vanadium palladium silicide V₂PdSi₂ [Immm, no. 71]; PET-OMAD-S (machine-learned potential); minimum optical phonon frequency ω_min at the Γ point (imaginary modes negative): 145.2 1/cm
gallium oxide Ga₂O₃ [R3̄, no. 148], at 9 GPa; PBEsol; minimum optical phonon frequency ω_min at the Γ point (imaginary modes negative): 139.3 1/cm; one-third of the trace of the high-frequency dielectric tensor: 4.155; static refractive index n(0) averaged over directions: 2.038 [measured: Ga2O3 (C2/m) at ambient pressure: electronic permittivity = 3.7 (square of refractive index), refractive index = 1.93]
Ba₂TlSbO₆ [I4/m, no. 87]; SevenNet-0 (machine-learned potential); minimum optical phonon frequency ω_min at the Γ point (imaginary modes negative): 44.51 1/cm
NbPd4 [I4/m]; PBEsol; minimum optical phonon frequency ω_min at the Γ point (imaginary modes negative): 137.7 1/cm
hexagonal ZrO [P-62m], +5.4% shear strain between [0001] and [1-100]; PET-OMat-S (machine-learned potential); minimum optical phonon frequency ω_min at the Γ point (imaginary modes negative): 195.4 1/cm
intermetallic NiAu₂In [P4/mmm, no. 123]; PET-OMat-S (machine-learned potential); minimum optical phonon frequency ω_min at the Γ point (imaginary modes negative): 51.71 1/cm
HfIrRhNi [Pmmm]; SevenNet-l3i5 (machine-learned potential); minimum optical phonon frequency ω_min at the Γ point (imaginary modes negative): 102.7 1/cm
Li2TlPO4 [I-42m], -1.5% uniaxial strain along [100], other dimensions held; r2SCAN; minimum optical phonon frequency ω_min at the Γ point (imaginary modes negative): 53.01 1/cm
molybdenum vanadium sulfide MoV₂S₆ [R3̄, no. 148], on the lattice of MoSn2S6; r²SCAN+rVV10; minimum optical phonon frequency ω_min at the Γ point (imaginary modes negative): -145.1 1/cm
SrSiO₃ [R3̄, no. 148]; PBEsol; minimum optical phonon frequency ω_min at the Γ point (imaginary modes negative): 140.3 1/cm
cadmium boride Cd₂B [P3̄m1, no. 164]; PBEsol; minimum optical phonon frequency ω_min at the Γ point (imaginary modes negative): 34.10 1/cm
Pb₅Se₄Te [C2/m, no. 12]; r2SCAN; minimum optical phonon frequency ω_min at the Γ point (imaginary modes negative): 17.28 1/cm